First-principles data

PBE predicts that Pb3Ni2Cr (space group I41/amd, tetragonal) has a heat of formation of 0.25 eV per atom. MACE-MPA-0 (machine-learned potential) gives ZrPbO2Se (space group P4/mmm, tetragonal) a heat of formation of -1.92 eV per atom. vdW-DF-cx predicts that Bi2RuFeO6 (space group R3) (remark: doubtful: it includes the strain energy of another functional's geometry) has a heat of formation of -1.24 eV per atom. MACE-MPA-0 (machine-learned potential) gives Hf2ZrSn3N8 (space group P1) a heat of formation of -0.58 eV per atom.